Computed values

MoS₅TeW₂ (Cm), neutral Sᵢ, 27-atom host supercell
functional: r²SCAN+D3(BJ)
maximum host-atom displacement: 1.549 angstrom

ordered Sc₀.₅Al₀.₅N (P3m1), (11-20) slab, 5.0 Å thick film
functional: GGA-PBEsol
E_surf: 1.7 J/m2

B₂C₄Li (Amm2), (0 1 0) slab, 3.9 Å thick film
functional: PBEsol+D3
E_vac − EF: 5.0 eV

Nb3Mo4 (C2/m)
functional: PET-MAD-S 1.6 (machine-learned potential)
wavenumber of the lowest-lying optical phonon at the Brillouin zone centre (negative if imaginary): 91.12 1/cm